{"formula": "monolayer MoSe2 on monolayer WSe2 at 0° twist with AbA BcB stacking", "case": "sites lettered from the bottom, anions in capitals, strained to a common lattice, in an applied vertical field D/ε0, positive upward, atoms held fixed", "xc": "LDA", "remark": "not checked against measurements", "calculated E_gap under a 2 V/nm applied field [eV]": 1.204}
{"formula": "bilayer H-MoTe2 at 0° twist with the stacking sequence AbA BcB", "case": "sites lettered from the bottom, anions in capitals, in an applied vertical field D/ε0, positive upward, atoms held fixed", "xc": "r2SCAN+rVV10", "remark": "not checked against measurements", "calculated E_gap under a 2 V/nm applied field [eV]": 0.963}